formula	symmetry	case	theory	remark	result
Sc2V2O7	C2/m	S substituting for O (2-fold site), 7.14% S	OFR2	-	total spin magnetic moment of the cell 4 μ_B; maximum atom-resolved spin moment 0.968 μ_B
Fe2P2O7	P21/c, no. 14	neutral copper interstitial, 44-atom cell	r2SCAN+rVV10	-	total spin magnetic moment of the cell 31 μ_B; maximum atom-resolved spin moment 3.552 μ_B
TlBr2I	P63/mmc, no. 194	iodine-site tellurium, 1 in 8	HSE12s	-	total spin magnetic moment of the cell 1 μ_B; maximum atom-resolved spin moment 0.632 μ_B
RbLaS2	R-3m	neutral S vacancy, 28-atom cell	DFT (r2SCAN)	doubtful: the moment doesn't fit the electron count, so bands are partly filled on this k-mesh	total spin magnetic moment of the cell 0.750 μ_B; maximum atom-resolved spin moment 0.040 μ_B
cubic Hf3N4	I-43d, no. 220	hafnium-site cobalt, 1 in 12	PBEsol+SOC	doubtful	total spin magnetic moment of the cell 0.177 μ_B; maximum atom-resolved spin moment 0.076 μ_B; largest magnitude of the atomic orbital moment μ_L 0.006 μ_B
KMnCl3	P-1	neutral Cl vacancy (site 1 of 3), 30-atom cell	r2SCAN+rVV10	-	total spin magnetic moment of the cell 1 μ_B; maximum atom-resolved spin moment 4.387 μ_B
Si2N2O	Cmc21, no. 36	silicon-site gold, 1 in 16	optB86b-vdW	-	total spin magnetic moment of the cell 1 μ_B; maximum atom-resolved spin moment 0.265 μ_B
2H-YCuO2	-	copper-site silicon, 1 in 8	DFT-PBEsol	doubtful	total spin magnetic moment of the cell 0.498 μ_B; maximum atom-resolved spin moment 0.044 μ_B
stannite Cu2CdSiTe4	-	copper-site molybdenum, 1 in 8	DFT-PBEsol	doubtful: the moment doesn't fit the electron count, so bands are partly filled on this k-mesh	total spin magnetic moment of the cell 0.704 μ_B; maximum atom-resolved spin moment 0.332 μ_B
TaIrO4	C2/m	neutral Ta vacancy, 48-atom cell	TM	-	total spin magnetic moment of the cell 2.998 μ_B; maximum atom-resolved spin moment 0.847 μ_B
Mg2SiO4	Fd-3m	Cd substituting for Si, 12.5% Cd	DFT (r2SCAN)	-	total spin magnetic moment of the cell 2 μ_B; maximum atom-resolved spin moment 0.289 μ_B
SiO2	Cmc21, no. 36	oxygen-site hydrogen (site 2 of 5), 1 in 16	DFT (LDA)	-	total spin magnetic moment of the cell 1 μ_B; maximum atom-resolved spin moment 0.178 μ_B